{"formula": "InGaZnO₄:Nb (R3m) at a doping concentration of 7.7×10²⁰ cm⁻³ (6.25% of Zn replaced)", "case": "crystalline, Ga and Zn in distinct layers, ordered neutral dopants, lattice constants fixed at pristine r2SCAN values, SOC neglected", "xc": "LAK on r2SCAN geometries", "remark": "the same calculation in HSE06 missed its lab check; dopant states pin the Fermi level, so the carrier count is an estimate", "εF − εv [eV]": 3.191, "upward shift of the absorption onset energy [eV]": 1.224, "optical (conductivity) effective mass of electrons [m₀]": 0.442, "unscreened Drude plasma energy [eV]": 1.82}
{"formula": "tetragonal SnO₂ (P42/mnm) with 2.08% of the O atoms replaced by H (1.1×10²¹ cm⁻³)", "case": "neutral dopants in a periodic supercell, undoped r2SCAN lattice parameters, without SOC", "xc": "LAK on r2SCAN geometries", "remark": "the same calculation in HSE06 missed its lab check; the Fermi level is uncertain", "εF − εv [eV]": 3.331, "upward shift of the absorption onset energy [eV]": 1.329}
{"formula": "crystalline InAs (F-43m) containing 6.25 S_As impurities per hundred As sites (1.1×10²¹ cm⁻³)", "case": "regular array of uncharged dopant atoms, r2SCAN+rVV10-optimized cell of the undoped host, spin-orbit effects omitted", "xc": "DFT (r2SCAN)", "remark": "the same calculation in HSE06 missed its lab check; the sampled k-points may miss some valleys", "εF − εv [eV]": 1.513, "upward shift of the absorption onset energy [eV]": 1.504, "optical (conductivity) effective mass of electrons [m₀]": 0.258, "unscreened Drude plasma energy [eV]": 2.44}
{"formula": "Ge-substituted ZnO (P63mc, Zn-site dopant fraction 2.08%, dopant density 8.8×10²⁰ cm⁻³)", "case": "neutral dopants in a periodic supercell, undoped r2SCAN lattice parameters, without SOC", "xc": "TASK on r2SCAN geometries", "remark": "the same calculation in HSE06 missed its lab check; the Fermi level is uncertain", "εF − εv [eV]": 3.288, "upward shift of the absorption onset energy [eV]": 1.405}
{"formula": "Si3Ge (P-4m2) with Sb on 2.08% of the Si sites (7.5×10²⁰ cm⁻³)", "case": "ordered alloy, periodic array of neutral dopants, site beside 2 Si and 2 Ge, at the undoped r2SCAN lattice, site symmetry mm2, no spin-orbit coupling", "xc": "HSE06 on r2SCAN geometries", "remark": "this method missed its lab check; another form is close in energy, and other methods may prefer it; the sampled k-points may miss some valleys", "εF − εv [eV]": 1.263, "optical (conductivity) effective mass of electrons [m₀]": 0.430, "unscreened Drude plasma energy [eV]": 1.55}
{"formula": "InGaZnO4 (R3m) with Ce on 11.1% of the Ga sites (1.4×10²¹ cm⁻³)", "case": "crystal with Ga and Zn in separate layers, periodic array of neutral dopants, at the undoped r2SCAN lattice, no spin-orbit coupling", "xc": "LAK on r2SCAN geometries", "remark": "the same calculation in HSE06 missed its lab check; dopant states pin the Fermi level, so the carrier count is an estimate", "εF − εv [eV]": 2.639, "upward shift of the absorption onset energy [eV]": 0.662}
{"formula": "InGaZnO₄:Ti (R3m) at a doping concentration of 7.7×10²⁰ cm⁻³ (6.25% of Zn replaced)", "case": "crystalline, Ga and Zn in distinct layers, ordered neutral dopants, lattice constants fixed at pristine r2SCAN values, SOC neglected", "xc": "DFT (r2SCAN)", "remark": "the same calculation in HSE06 missed its lab check; the Fermi level is uncertain", "εF − εv [eV]": 3.168, "upward shift of the absorption onset energy [eV]": 1.446}
{"formula": "crystalline Si₃Ge (P-4m2) with 2.5×10²⁰ cm⁻³ of Bi impurities at 0.694% Si-site occupancy", "case": "ordered alloy, periodic array of neutral dopants, site beside 2 Si and 2 Ge, at the undoped r2SCAN lattice, site symmetry mm2, no spin-orbit coupling", "xc": "TASK on r2SCAN geometries", "remark": "the same calculation in HSE06 missed its lab check; another form is close in energy, and other methods may prefer it; the sampled k-points may miss some valleys", "εF − εv [eV]": 1.031, "optical (conductivity) effective mass of electrons [m₀]": 0.456, "unscreened Drude plasma energy [eV]": 0.871}
{"formula": "ZnO (P63mc) with Si on 2.08% of the Zn sites (8.8×10²⁰ cm⁻³)", "case": "periodic array of neutral dopants, at the undoped r2SCAN lattice, no spin-orbit coupling", "xc": "TASK on r2SCAN geometries", "remark": "the same calculation in HSE06 missed its lab check", "εF − εv [eV]": 3.341, "upward shift of the absorption onset energy [eV]": 1.459, "optical (conductivity) effective mass of electrons [m₀]": 0.510, "unscreened Drude plasma energy [eV]": 2.18}
{"formula": "SnO₂ (space group P42/mnm) with 2.08% of the Sn atoms replaced by Nb (5.7×10²⁰ cm⁻³)", "case": "neutral dopants in a periodic supercell, undoped r2SCAN lattice parameters, without SOC", "xc": "DFT (r2SCAN)", "remark": "the same calculation in HSE06 missed its lab check; dopant states pin the Fermi level, so the carrier count is an estimate", "εF − εv [eV]": 2.665, "upward shift of the absorption onset energy [eV]": 0.997, "optical (conductivity) effective mass of electrons [m₀]": 0.345, "unscreened Drude plasma energy [eV]": 1.42}
{"formula": "3C polytype of SiC (F-43m) with phosphorus substituting for 3.12% of the carbon at a dopant density of 1.5×10²¹ cm⁻³", "case": "neutral dopants in a periodic supercell, undoped r2SCAN lattice parameters, without SOC", "xc": "LAK on r2SCAN geometries", "remark": "the same calculation in HSE06 missed its lab check", "εF − εv [eV]": 2.565, "optical (conductivity) effective mass of electrons [m₀]": 0.376, "unscreened Drude plasma energy [eV]": 2.35}
{"formula": "P-site-doped InP (F-43m) with 3.1×10²⁰ Se atoms per cm³ (1.56% of that sublattice)", "case": "regular array of uncharged dopant atoms, r2SCAN+rVV10-optimized cell of the undoped host, spin-orbit effects omitted", "xc": "TASK on r2SCAN geometries", "remark": "the same calculation in HSE06 missed its lab check; the sampled k-points may miss some valleys", "εF − εv [eV]": 2.442, "upward shift of the absorption onset energy [eV]": 0.700, "optical (conductivity) effective mass of electrons [m₀]": 0.271, "unscreened Drude plasma energy [eV]": 1.25}
{"formula": "Zn-site-doped ZnO (P63mc, [Ti]/([Ti]+[Zn]) = 6.25%, N_Ti = 2.6×10²¹ cm⁻³)", "case": "neutral dopants in a periodic supercell, undoped r2SCAN lattice parameters, without SOC", "xc": "LAK on r2SCAN geometries", "remark": "the same calculation in HSE06 missed its lab check; the band is ill-defined, so it's taken as rigid; dopant states pin the Fermi level, so the carrier count is an estimate", "εF − εv [eV]": 3.140, "upward shift of the absorption onset energy [eV]": 1.882}
{"formula": "Ge (Fd-3m) with Sb on 1.56% of the Ge sites (6.8×10²⁰ cm⁻³)", "case": "periodic array of neutral dopants, at the undoped r2SCAN lattice, no spin-orbit coupling, conduction band edge taken at L", "xc": "LAK on r2SCAN geometries", "remark": "the same calculation in HSE06 missed its lab check; the sampled k-points may miss some valleys", "εF − εv [eV]": 1.118, "upward shift of the absorption onset energy [eV]": 0.360, "optical (conductivity) effective mass of electrons [m₀]": 0.180, "unscreened Drude plasma energy [eV]": 2.29}
{"formula": "R3m InGaZnO₄ with 25% of the In atoms replaced by Ta (3.1×10²¹ cm⁻³)", "case": "crystalline, Ga and Zn in distinct layers, ordered neutral dopants, lattice constants fixed at pristine r2SCAN values, SOC neglected", "xc": "HSE06 on r2SCAN geometries", "remark": "this method missed its lab check; the Fermi level is uncertain", "εF − εv [eV]": 4.724, "upward shift of the absorption onset energy [eV]": 1.734}
{"formula": "Si (Fd-3m) with Sb on 0.781% of the Si sites (3.9×10²⁰ cm⁻³)", "case": "periodic array of neutral dopants, at the undoped r2SCAN lattice, no spin-orbit coupling", "xc": "DFT (r2SCAN)", "remark": "the same calculation in HSE06 missed its lab check", "εF − εv [eV]": 0.927, "optical (conductivity) effective mass of electrons [m₀]": 0.338, "unscreened Drude plasma energy [eV]": 1.26}
{"formula": "crystalline Si₃Ge (P-4m2) with 7.5×10²⁰ cm⁻³ of As impurities at 2.08% Si-site occupancy", "case": "ordered alloy, periodic array of neutral dopants, site beside 2 Si and 2 Ge, at the undoped r2SCAN lattice, site symmetry mm2, no spin-orbit coupling", "xc": "DFT (r2SCAN)", "remark": "the same calculation in HSE06 missed its lab check; another form is close in energy, and other methods may prefer it; the sampled k-points may miss some valleys", "εF − εv [eV]": 0.935, "optical (conductivity) effective mass of electrons [m₀]": 0.453, "unscreened Drude plasma energy [eV]": 1.51}
{"formula": "germanium (space group Fd-3m) with a substitutional tellurium concentration of 1.4×10²¹ atoms/cm³ (3.12 at.%)", "case": "neutral dopants on a regular lattice, r2SCAN cell of the dopant-free crystal, SOC off, L valley used for the CBM", "xc": "TASK on r2SCAN geometries", "remark": "the same calculation in HSE06 missed its lab check; the band is ill-defined at some k-points; the sampled k-points may miss some valleys", "εF − εv [eV]": 1.352, "upward shift of the absorption onset energy [eV]": 0.738}
{"formula": "heavily hafnium-doped In₂O₃ (Ia-3) with 6.25% indium-site substitution (1.9×10²¹ cm⁻³)", "case": "neutral dopants periodically arranged on sites of symmetry 2 with 6-fold oxygen coordination, undoped lattice constants from r2SCAN, SOC omitted", "xc": "HSE06 on r2SCAN geometries", "remark": "this method missed its lab check; another form is close in energy, and other methods may prefer it", "εF − εv [eV]": 4.269, "upward shift of the absorption onset energy [eV]": 1.708, "optical (conductivity) effective mass of electrons [m₀]": 0.444, "unscreened Drude plasma energy [eV]": 2.44}
{"formula": "SnO₂ (space group P42/mnm) with 1.04% of the O atoms replaced by Cl (5.7×10²⁰ cm⁻³)", "case": "non-SOC calculation, ordered array of charge-neutral dopants, local symmetry C2v, undoped lattice constants from r2SCAN", "xc": "LAK on r2SCAN geometries", "remark": "the same calculation in HSE06 missed its lab check; another form is close in energy, and other methods may prefer it", "εF − εv [eV]": 3.040, "upward shift of the absorption onset energy [eV]": 0.984, "optical (conductivity) effective mass of electrons [m₀]": 0.354, "unscreened Drude plasma energy [eV]": 1.50}
{"formula": "As-site-doped GaAs (F-43m) with 8.1×10²⁰ Te atoms per cm³ (3.7% of that sublattice)", "case": "neutral dopants in a periodic supercell, undoped r2SCAN lattice parameters, without SOC", "xc": "HSE06 on r2SCAN geometries", "remark": "this method missed its lab check; the sampled k-points may miss some valleys", "εF − εv [eV]": 2.066, "upward shift of the absorption onset energy [eV]": 0.794, "optical (conductivity) effective mass of electrons [m₀]": 0.203, "unscreened Drude plasma energy [eV]": 2.35}
{"formula": "3C polytype of SiC (F-43m) with phosphorus substituting for 3.7% of the carbon at a dopant density of 1.8×10²¹ cm⁻³", "case": "neutral dopants in a periodic supercell, undoped r2SCAN lattice parameters, without SOC", "xc": "HSE06 on r2SCAN geometries", "remark": "this method missed its lab check", "εF − εv [eV]": 2.744, "optical (conductivity) effective mass of electrons [m₀]": 0.366, "unscreened Drude plasma energy [eV]": 2.60}
{"formula": "R3m InGaZnO₄ with 2.78% of the O atoms replaced by H (1.4×10²¹ cm⁻³)", "case": "crystal with Ga and Zn in separate layers, periodic array of neutral dopants, site beside 1 Ga and 3 Zn, at the undoped r2SCAN lattice, site symmetry m, no spin-orbit coupling", "xc": "LAK on r2SCAN geometries", "remark": "the same calculation in HSE06 missed its lab check", "εF − εv [eV]": 3.382, "upward shift of the absorption onset energy [eV]": 1.415, "optical (conductivity) effective mass of electrons [m₀]": 0.518, "unscreened Drude plasma energy [eV]": 1.91}
{"formula": "3C polytype of SiC (F-43m) with nitrogen substituting for 6.25% of the carbon at a dopant density of 3.0×10²¹ cm⁻³", "case": "neutral dopants in a periodic supercell, undoped r2SCAN lattice parameters, without SOC", "xc": "DFT (r2SCAN)", "remark": "the same calculation in HSE06 missed its lab check; the Fermi level is uncertain", "εF − εv [eV]": 2.700}